Computed values

Calculations on CaSb2O6 [C2/m] with GGA-PBEsol yield a mean bond length between the Sb site and its 5 nearest neighbours of 1.989 Å.